r²SCAN+rVV10 predicts that a single W adatom on the Cu(111) surface whose outermost layer is one-quarter Sn (remark: the adatom is metastable, as it's lower once it enters or rearranges the surface; functionals disagree on its spin; the added element's arrangement is assumed) has an exchange-reaction energy with a surface atom of -1.458 eV.

r²SCAN+rVV10 + SOC gives a single P-for-N substitution in a free-standing monolayer of beta-ZrNCl (remark: such values missed their lab check) a transition level ε(0/2+) measured from the VBM of 0.86 eV, a transition level ε(0/2+) measured down from the CBM of 1.33 eV and a CTL (+2/0) w.r.t. vacuum of -6.08 eV.

B3LYP-D4/C-PCM predicts that Si–O bond cleavage in SiF3-OSi(OH)3 (a cluster model of SiO2) by HF2⁻ in aqueous solution (without additional explicit water molecules, etchant 1 mol L⁻¹, associative route) (remark: this method missed its lab check; with so few waters the barrier may be far off) has a free energy rise between the two structures that determine the ωB97M-V barrier (25 °C) of 74.3 kJ mol⁻¹.

r²SCAN + one-dimensional multiphonon theory with HSE06 coupling gives an oxygen divacancy in monoclinic HfO2 (at O sites with 4 Hf neighbors (average 2.20 Å) and 3 Hf neighbors (average 2.08 Å), spin moment 1 μB in the +1 charge state and 0 μB in the 0 charge state) (remark: other routes probably dominate; depends on where the coupling is taken; such values missed their lab check badly, and real capture can be far faster) a direct multiphonon electron capture cross-section at 300 K, charge state +1 of 1.2e-15 cm².

HSE06 ΔSCF on r²SCAN+rVV10 geometries gives an N atom (in C8H25N4Zr; bonded to 2 C and Zr; accepting an H bond from O; one of 3 alike) of reacted Zr(NMe2)4 (turned into C8H25N4Zr (with H from the slab, on O)) on β-Si3N4(0001) (6.0 OH/nm², 6.0 NH/nm²) (θ = 0.67 nm⁻²) (remark: its lab check passed, but had no case like this; the surface is metastable, as it has a lower form; other products may be lower) a N 1s BE (vs. E_vac of the adsorbate-free surface, one-point calibration to experiment) of 403.40 eV and a N 1s binding energy shift relative to the substrate peak of 0.50 eV.

r²SCAN with HSE06 band edges gives vanadium (V, which isn't a vacancy) on Al's site in YAl3N4 (space group Cm) (an ordered alloy, on the 2a site with 4 N neighbours at a mean 1.95 Å) (remark: less sure for a partly filled d or f shell; the host's gap may be too narrow; this method missed its lab check) a transition level ε(+/2+) measured from the VBM of 1.63 eV, a transition level ε(+/2+) measured down from the CBM of 2.08 eV, a transition level ε(0/+) measured from the VBM of 2.16 eV and a transition level ε(0/+) measured down from the CBM of 1.55 eV.

RPBE on rescaled r²SCAN geometries predicts that a free-standing 1.14 nm thick (001) film of TaP (space group I41md) (8 atomic layers, unlike faces with the top one Ta-terminated, with 9 O atoms/nm² adsorbed in an ordered layer on the top face, 300 K, current along the less conductive in-plane <100> axis) (remark: not checked against measurements) has a ballistic conductance per width G/W at -0.2 eV relative to the Fermi level of 5.83 G₀/nm, a ballistic conductance per width G/W at -0.1 eV relative to the Fermi level of 4.98 G₀/nm, a ballistic conductance per width G/W at +0.1 eV relative to the Fermi level of 3.66 G₀/nm and a ballistic conductance per width G/W at +0.2 eV relative to the Fermi level of 3.48 G₀/nm.

ωB97M-V/SMD//B3LYP-D4 with no outer waters gives the aqueous [Ta(HPO4)(H2PO4)(OH)3]⁻ ion (distorted octahedral, singlet, ligand bound by 3 phosphoryl O, protonated at phosphoryl O ×3; ligand, in any protonation state: phosphate) a WBO_min(Ta–O_P) of 0.47, a highest Wiberg index of the Ta–O(phosphoryl) bonds to the ligand of 0.50, a minimum tantalum–hydroxide Wiberg bond index of 0.92 and a max Wiberg BO for Ta–hydroxo bonds of 1.08.